HSE06 ΔSCF predicts that an N atom (bonded to 2 Si at 1.64 to 1.66 Å with an angle of 152°; 0.0 Å from the defect's centre; 3.5 Å into the amorphous Si3N4 from the interface at the N face (000-1) of Al0.25Ga0.75N) at an N dangling bond (backed by two Si) (charge -1; 3.5 Å into the amorphous Si3N4 from the interface at the N face (000-1) of Al0.25Ga0.75N) in a stack of slab of Al₀.₂₅Ga₀.₇₅N with Si₃N₄-covered polar faces (remark: atoms' shifts narrowly missed their lab check; one small model of the interface) has a ΔEB(N 1s) relative to the same atom in the defect-free system of -2.61 eV. HSE06 ΔSCF on r2SCAN geometries predicts that the Hᵢ-B_{N} associate in h-boron nitride (at the measured lattice, charge -1, atom: N with 3 B at 1.42 to 1.46 Å, 2.6 Å from the defect) (remark: such values missed their lab check) has an EB(N 1s) − EB(N 1s, perfect crystal) of -1.38 eV. r2SCAN ΔSCF gives Sc on Al's site next to a vacancy of N in wurtzite AlN (space group P63mc) (charge +1, atom: N with 3 Al at 1.87 to 1.88 Å and 1 Sc at 2.02 Å, 2.0 Å from the defect) (remark: such values missed their lab check) an EB(N 1s) − EB(N 1s, perfect crystal) of 0.13 eV, an initial-state N 1s binding-energy shift with respect to the pristine crystal of 0.32 eV and a final-state term of the N 1s CLS (referenced to the defect-free bulk) of -0.19 eV. PBEsol ΔSCF on r2SCAN+rVV10 geometries gives an N atom (in C4H12N2Si; bonded to 2 C and Si, and to Ir of the surface) of reacted SiH2(NMe2)2 (split into C4H12N2Si (on Ir) and 2 × H (on Ir)) on bare Ir(111) (coverage 0.98 per nm²) (remark: not checked against measurements; other products may be lower) a core-level N 1s binding-energy shift (relative to N bonded to 2 C and Si in gaseous SiH2(NMe2)2, after adding the adsorbate-free surface's work function) of 0.57 eV. r2SCAN ΔSCF on r2SCAN+rVV10 geometries gives an N atom (in C2H6N; bonded to 2 C, and to Ge of the surface) of the adsorbed product of the step ZrCp(NMe2)3 → Zr(C5H5)(NMe2)2* + NMe2* on bare Ge(100) p(2×2) surface with tilted dimers (adsorbed at an areal density of 0.78/nm²) (remark: not checked against measurements; the product may have lower forms) a N 1s CLS relative to gas-phase ZrCp(NMe2)3 reference (N bonded to 2 C and Zr, mean over 3 atoms) of -0.27 eV, an initial-state part of the N 1s shift (relative to N bonded to 2 C and Zr in gaseous ZrCp(NMe2)3, a mean over 3 such atoms) of 1.29 eV and a final-state (screening) part of the N 1s shift (relative to N bonded to 2 C and Zr in gaseous ZrCp(NMe2)3, a mean over 3 such atoms) of -1.56 eV. PBEsol ΔSCF on r2SCAN+rVV10 geometries gives an N atom (bonded to 2 C and Si) of intact adsorbed SiH2(NMe2)2 on uncovered (110) face of molybdenum (adsorbed at an areal density of 0.89/nm²) (remark: not checked against measurements) a core-level N 1s binding-energy shift (relative to N bonded to 2 C and Si in gaseous SiH2(NMe2)2, after adding the adsorbate-free surface's work function) of -0.89 eV. PBEsol ΔSCF on r2SCAN geometries gives Au on Si's site in β-Si3N4 (space group P63/m) (charge -3, atom: N with 2 Si at 1.62 Å and 1 Au at 2.46 Å, 2.5 Å from the defect) (remark: such values missed their lab check) a N 1s XPS chemical shift vs. the equivalent site in the defect-free crystal of -3.53 eV and a ΔEB(N 1s) relative to the perfect-crystal N site average of -3.81 eV. PBEsol ΔSCF on r2SCAN+rVV10 geometries predicts that an N atom (in C6H18N3Sn; bonded to 2 C and Sn, and to Hf of the surface) of the adsorbed product of the step O-H* + Sn(NMe2)4 → O-Sn(NMe2)3* + HNMe2 on hydroxylated m-HfO₂(-111) with 2.3 terminal OH, 2.3 bridging OH and 2.3 H₂O per nm² (adsorbed at an areal density of 0.76/nm²) (remark: not checked against measurements; the product may have lower forms) has a N 1s BE shift vs. N bonded to 2 C and Sn in Sn(NMe2)4(g) of -0.38 eV. r2SCAN ΔSCF on r2SCAN+rVV10 geometries predicts that an N atom (in a molecule with no bond to the surface; bonded to 2 C and Hf; one of 4 alike) of intact adsorbed Hf(NEtMe)4 on TMS-functionalized α-cristobalite SiO₂(101) with 2.4 O-TMS and 2.4 OH per nm² (adsorbed at an areal density of 0.61/nm²) (remark: not checked against measurements; one of several forms of this termination) has a N 1s core-level shift relative to N bonded to 2 C and one Hf in gas-phase Hf(NEtMe)4 of -0.64 eV, an initial-state contribution to the N 1s core-level shift relative to N bonded to 2 C and Hf in gas-phase Hf(NEtMe)4 of -0.11 eV and a final-state contribution to the N 1s core-level shift relative to N bonded to 2 C and Hf in gas-phase Hf(NEtMe)4 of -0.53 eV. PBEsol ΔSCF on r2SCAN+rVV10 geometries predicts that an N atom (bonded to N and O) of intact adsorbed N2O on bare anatase TiO2(101) (coverage 0.86 per nm²) (remark: not checked against measurements; less sure, as electrons probably drifted into a level that the hole pulls down) has a core-level N 1s binding-energy shift (relative to N bonded to N and O in gaseous N2O) of -1.42 eV. RPBE ΔSCF on r2SCAN+rVV10 geometries predicts that an N atom (bonded to H and 2 C, and to Ti of the surface) of intact adsorbed HNEtMe on bare TiN(100) (coverage 0.86 per nm²) (remark: not checked against measurements; the hole is probably overscreened in this small cell) has a core-level N 1s binding-energy shift (relative to N bonded to H and 2 C in gaseous HNEtMe, after adding the adsorbate-free surface's work function) of -1.07 eV. HSE06 ΔSCF on r2SCAN geometries predicts that the Beᵢ-Ca_{Ga} associate in wurtzite gallium nitride (space group P6₃mc) (charge +1, atom: N with 1 Be at 1.59 Å, 3 Ga at 1.98 Å and 1 Ca at 2.29 Å, 1.6 Å from the defect) (remark: such values missed their lab check) has an EB(N 1s) − EB(N 1s, perfect crystal) of 0.50 eV.